Within r2SCAN, Fe₅IrPt₄ [Pmmm, no. 47] is found to have a magnetic moment of 0.0 μB per atom.

Ti₄MnCo [P4/mmm, no. 123] was studied in r2SCAN, where its magnetic moment equals 0.7 μB per atom.

Ti₃In₂Al [P4/mmm, no. 123] was studied in r2SCAN, where its magnetic moment equals 0.0 μB per atom.

Ag₂Cu₂F₇ [C2/m, no. 12] was studied in r2SCAN, where its magnetic moment equals 0.0 μB per atom.